Within PBEsol, M'-lutetium tantalate (space group No. 13) ((010) in-plane biaxial strain of -1.5%) is found to have a hole mass (harmonic mean over directions) of 2.054 m_e, a median energy of the optical transitions of 8.558 eV, an energy relative to the unstrained cell of 6.423 meV/atom and a mean in-plane stress, positive in tension of -5.642 GPa.
Within optB88-vdW, AgPbOBr (space group P4/nmm) (at 1 GPa) is found to have a calculated smallest direct gap of 0.252 eV.
Within rVV10, C4H4AlI3N2 (space group No. 2) (lattice fixed to that of C4H4GaI3N2) (remark: doubtful) is found to have a hole mass (harmonic mean over directions) of 1.611 m_e.
Cd4SnS3Te2 (space group No. 160) was studied in HSE06, where its calculated band gap equals 0.00 eV.
permingeatite (Cu3SbSe4) was studied in r2SCAN, where its density of states within about 0.2 eV of the Fermi level equals 0.256 states/eV per atom.
Within MACE-MPA-0 (machine-learned potential), BaCa3Se4 (space group Cmmm) is found to have a bulk modulus of 44 GPa.
Within rev-vdW-DF2, tungsten disulphide (WS2) (space group No. 187) is found to have a mean electron mass of 0.63 electron masses.
Zn2PbSe4 (space group No. 82) was studied in mBJ, where its mean electron mass equals 0.17 electron masses.
TaCoSi (space group No. 166) was studied in HSE06, where its bulk modulus equals 200 GPa.
Within HSE06@PBE, a freestanding sheet of SnZnSe2 is found to have a calculated smallest direct gap of 2.242 eV.
Within PBEsol, Cd4HfGeO8 (space group No. 12) is found to have an energy of formation of -1.70 eV per atom.
L12 Ni3Ge was studied in r2SCAN+rVV10, where its density of states within about 0.4 eV of the Fermi level equals 0.642 states/eV per atom.